Computed values

According to r2SCAN, Sr2Ni2CoFeN4 (P-1) has a magnetization M of 0.00 μB/atom. According to r2SCAN+U, Mo2O3 (Ia-3, No. 206) has a magnetization M of 0.00 μB/atom. At the r2SCAN level, MnTaN2 (Cm) (remark: the magnetic order is undecided) shows a magnetization M of 1.00 μB/atom. According to r2SCAN, Mg3RuO5 (C2/m) has a magnetization M of 0.00 μB/atom. At the r2SCAN level, AuAlSi2 (Imm2, No. 44) shows a magnetization M of 0.00 μB/atom. At the r2SCAN level, Co3NiAlSi3 (P2_1, No. 4) shows a magnetization M of 0.00 μB/atom. At the r2SCAN+rVV10 level, Y2Co2Se5 (P-1, No. 2) shows a magnetization M of 0.00 μB/atom. At the r2SCAN level, Nb3Mn3BeSi2 (P-62m, No. 189) shows a magnetization M of 0.90 μB/atom. According to r2SCAN, Al2B (P-6m2, No. 187) has a magnetization M of 0.00 μB/atom. At the r2SCAN+U level, CaCu3O4 (P4/mmm) shows a magnetization M of 0.00 μB/atom. According to r2SCAN+rVV10, Ti2SeS2 (P-1) (remark: the magnetic order is undecided) has a magnetization M of 0.00 μB/atom. According to r2SCAN, CaGe2Bi2 (P2_1/m, No. 11) has a magnetization M of 0.00 μB/atom. According to r2SCAN, InGa5N4 (Cm) has a magnetization M of 0.00 μB/atom. According to r2SCAN+rVV10, Sn3S5 (P6_3/mmc, No. 194) has a magnetization M of 0.00 μB/atom. At the r2SCAN level, Ti4Fe2AlC5 (P63/mmc) shows a magnetization M of 0.00 μB/atom. According to r2SCAN, MoRh2Cu (P4/mmm, No. 123) has a magnetization M of 0.00 μB/atom. At the r2SCAN+rVV10 level, Cr2SnSe5 (P2_1/m, No. 11) (remark: the magnetic order is undecided) shows a magnetization M of 0.75 μB/atom. According to r2SCAN, Th2Pt2Cd (P4/mbm, No. 127) has a magnetization M of 0.00 μB/atom. According to r2SCAN+rVV10, Bi2Sb2TeSe5 (P-1) has a magnetization M of 0.00 μB/atom. According to r2SCAN, ZrRuO4 (Pca2_1, No. 29) has a magnetization M of 0.00 μB/atom. According to r2SCAN+U, LiAlCr4O6 (C222, No. 21) has a magnetization M of 0.00 μB/atom. According to r2SCAN+U, Y2Cr2O7 (I4_1/a, No. 88) has a magnetization M of 0.36 μB/atom. At the r2SCAN+rVV10 level, Sc5Zr2S8 (I4/mmm, No. 139) shows a magnetization M of 0.00 μB/atom. At the r2SCAN level, MgNb2N4 (Cmcm, No. 63) shows a magnetization M of 0.00 μB/atom. According to r2SCAN+rVV10, Y2ZrGeTe6 (C2/m, No. 12) has a magnetization M of 0.00 μB/atom. At the r2SCAN level, Ag2HgMoS4 (I-42m) shows a magnetization M of 0.00 μB/atom. At the r2SCAN level, In3WN5 (P6_3/mmc, No. 194) shows a magnetization M of 0.00 μB/atom. At the r2SCAN+rVV10 level, Bi2MnSnS6 (C2/m, No. 12) shows a magnetization M of 0.00 μB/atom. At the r2SCAN level, HfMn2H2 (I-4, No. 82) shows a magnetization M of 0.00 μB/atom. According to r2SCAN+rVV10, VAg2As2 (C2/m) (remark: the magnetic order is undecided) has a magnetization M of 0.01 μB/atom. According to r2SCAN, CuCr4VS8 (P3m1) has a magnetization M of 0.00 μB/atom. According to r2SCAN+rVV10, Cu4Bi2O (Cmcm, No. 63) has a magnetization M of 0.00 μB/atom.